{"compound": "CuFeO", "space_group": "P4/nmm", "method": "DFT-r2SCAN", "wavelength at the reflectance minimum [nm]": 580, "reflectivity at the dip [%]": 34}
{"compound": "C28H40O2", "space_group": "P-1", "method": "r2SCAN+rVV10", "energy above hull (E_hull) [meV per atom]": 113, "cohesive energy [eV atom⁻¹]": 4.64, "density ρ [g/cc]": 1.17}